quaternary Heusler CrFeCoGe in F-43m | MACE-MPA-0 (machine-learned potential) | heat of formation -0.05 eV/atom